| crystal | symmetry | system | functional | width of the defect's emission band at half its height, at 300 K [eV] | defect's Huang-Rhys factor |
|---|---|---|---|---|---|
| orpiment (As2S3) | P21/c | As on S's site | the study of a defect (r2SCAN+rVV10, along one configuration coordinate) | 0.28 | 9.8 |